Computed values

| compound | space group | method | ΔEf [eV atom⁻¹] |
|---|---|---|---|
| Ti6Si2B | #189 | r2SCAN | -0.69 |